DFT results

AlGaCu in P4/nmm, #129 was studied in MACE-MPA-0 (machine-learned potential), where its lowest q = 0 optical phonon frequency ν_opt (minus sign if imaginary) equals 104.0 cm⁻¹. AuCuIn4 in P4/mmm (+0.5% biaxial strain in the (110) plane) was studied in PBEsol, where its lowest q = 0 optical phonon frequency ν_opt (minus sign if imaginary) equals 65.94 cm⁻¹. Within MACE-MPA-0 (machine-learned potential), In₂Cu₃Ti in P4/mmm, #123 is found to have a lowest q = 0 optical phonon frequency ν_opt (minus sign if imaginary) of 60.89 cm⁻¹. Within r²SCAN+D3(BJ), SnHfSe₂Te₂ in C2/m, #12 (-1% equibiaxial strain in (100)) (remark: doubtful: it relaxed to a cell whose proportions differ from the given one's by over 8%) is found to have a lowest q = 0 optical phonon frequency ν_opt (minus sign if imaginary) of 33.47 cm⁻¹.